DFT results

1. amorphous In-Ga-O with In:Ga = 3:1, non-defective cell, melt-quench realization 6: LAK ΔSCF on r²SCAN geometries (remark: such values missed their lab check; a learned potential made the glass) change in the mean binding-energy difference O 1s less In 3d (relative to crystalline In2O3) -0.03 eV, change in the mean binding-energy difference O 1s less Ga 2p (relative to crystalline β-Ga2O3) -0.46 eV
2. amorphous In-Ga-Zn oxide (In:Ga:Zn = 2:1:3), defect-free: LAK ΔSCF on r²SCAN geometries (remark: such values missed their lab check; a learned potential made the glass) change in the mean binding-energy difference O 1s less In 3d (relative to crystalline In2O3, highest of 7 quenched samples) 0.12 eV, scatter (1σ) of the change in the mean binding-energy difference O 1s less In 3d (over 7 quenched samples) 0.07 eV, change in the mean binding-energy difference O 1s less Zn 2p (relative to crystalline ZnO, mean over 7 quenched samples) -0.39 eV, change in the mean binding-energy difference O 1s less Zn 2p (relative to crystalline ZnO, lowest of 7 quenched samples) -0.51 eV, change in the mean binding-energy difference O 1s less Zn 2p (relative to crystalline ZnO, highest of 7 quenched samples) -0.30 eV, scatter (1σ) of the change in the mean binding-energy difference O 1s less Zn 2p (over 7 quenched samples) 0.08 eV
3. amorphous indium gallium zinc oxide with an atomic ratio of In:Ga:Zn = 5:1:3, non-defective cell, melt-quench realization 6: LAK ΔSCF on r²SCAN geometries (remark: such values missed their lab check; a learned potential made the glass) change in the mean binding-energy difference O 1s less In 3d (relative to crystalline In2O3) -0.04 eV, change in the mean binding-energy difference O 1s less Ga 2p (relative to crystalline β-Ga2O3) -0.37 eV, change in the mean binding-energy difference O 1s less Zn 2p (relative to crystalline ZnO) -0.40 eV